DFT results

gas-phase IrCl(CO)3 fragmenting into Ir(CO)3 and atomic chlorine / CCSD(T)//ωB97X-D3(BJ) (remark: not checked against measurements) / 0 K bond dissociation energy 4.01 eV
gas-phase WOF fragmenting into WO and atomic fluorine / B2GP-PLYP-D3(BJ)//ωB97X-D3(BJ) (remark: not checked against measurements; a ground state's spin is unsure) / 0 K bond dissociation energy 5.80 eV
gas-phase AlOCl fragmenting into AlCl and atomic oxygen / ωB97M-V//ωB97X-D3(BJ) (remark: not checked against measurements) / 0 K bond dissociation energy 4.17 eV
the gas-phase dissociation RuCl(CO) → RuCl + CO / ωB97M-V//ωB97X-D3(BJ) (remark: not checked against measurements; unsure, as CCSD(T) disagrees; a ground state's spin is unsure) / 0 K bond dissociation energy 1.54 eV